DFT results

Formula  Space group  System  Method  Depth of the defect donor level from the conduction band edge (HSE06 hybrid functional) [eV]  E_A − E_VBM of the defect (HSE06) [eV]  Deepest defect level from the nearest band edge (HSE06) [eV]
ceria (ceric oxide)  Fm-3m, no. 225  Ca replacing Ce  the study of a defect in HSE06 (with r²SCAN's lattice and size correction)  2.23  1.33  1.33